First-principles data

Compound & Symmetry & Functional & Remark & Net moment [μB/atom] \\
\hline
Cr5S8 & C2/m & r2SCAN & the magnetic order is undecided & 1.08 \\
NiNb3F18 & P321 & r2SCAN+rVV10 & - & 0.05 \\
Bi2Sb2SiO8 & Pcca & r2SCAN & - & 0.00 \\
GdO & R-3m & r2SCAN+rVV10 & - & 0.00 \\